| crystal | space group | system | functional | result |
|---|---|---|---|---|
| Mg2ScPd | Cmcm | - | HSE06 | near-Fermi-level density of states (DOS, window half-width ≈ 0.4 eV) 0.500 states/eV per atom |
| RbUCuS3 | Cmcm | Cl_S (5-fold site), site fraction 1/18 | PBEsol+SOC | near-Fermi-level density of states (DOS, window half-width ≈ 0.4 eV) 0.862 states/eV per atom; total spin magnetic moment of the cell 10.82 Bohr magnetons; largest single-site spin moment (m_max) 1.828 Bohr magnetons; maximum absolute site-resolved orbital moment m_orb 2.595 Bohr magnetons |
| La4Zn4AlIn3 | Pm | - | WC | near-Fermi-level density of states (DOS, window half-width ≈ 0.4 eV) 0.648 states/eV per atom |
| Zr3Co2Zn | P4/mmm | N_i^{0}, 24 atoms per supercell | HISS | near-Fermi-level density of states (DOS, window half-width ≈ 0.4 eV) 0.479 states/eV per atom |